DFT results

- Al₈N₂AsP₃Sb₂ (C2): SCAN calculated minimum direct band gap 1.218 eV